| formula | symmetry | system | theory | surface formation energy [J/m2] |
|---|---|---|---|---|
| ZrRhSb | #216 | (110) face | r2SCAN+rVV10 | 1.94 |